DFT results

Se1 Te1 Zn2 (space group R3m), +2% uniaxial strain along [0001] / DFT (LDA) / energy relative to the unstrained cell 2.869 meV/atom / uniaxial stress, positive in tension 1.882 GPa
Co2 Fe3 Ni7 (space group Amm2), +1% uniaxial strain along [001] / MACE-MPA-0 (machine-learned potential) / energy relative to the unstrained cell 0.865 meV/atom / uniaxial stress, positive in tension 2.444 GPa